Calculated properties

Ce2GeRh (P2_1/m) by PBEsol → mean Rh-site bond distance (CN = 9) 2.919 Å